Calculated properties

[RPBE on r2SCAN geometries] rhodium monosilicide (#62), vacancy-mediated titanium diffusion, on Rh's site, paired with a vacancy of Rh, axes b < a < c, rich limits set by the pure elements or spontaneous vacancies, ignoring other compounds (remark: the same calculation in r2SCAN missed its lab check; an upper bound; diffusion in real samples may be far faster): activation energy of diffusion with equilibrium vacancies (Rh-rich) = 5.18 eV, activation energy of diffusion with equilibrium vacancies (Si-rich) = 3.60 eV
[r²SCAN] zirconium (#194), vacancy-mediated lanthanum diffusion, on Zr's site, paired with a vacancy of Zr (remark: this method missed its lab check on differences between solutes): activation energy of diffusion with equilibrium vacancies = 2.74 eV, activation energy of diffusion at a fixed vacancy concentration = 0.45 eV